HSE06 run on c-boron arsenide, Ge_B center, lowest formation energy configuration for each q (remark: not checked against measurements) finished: triply degenerate eigenvalue of the elastic dipole tensor (q = 0, > 0 for dilatation of the crystal) = 14.1 eV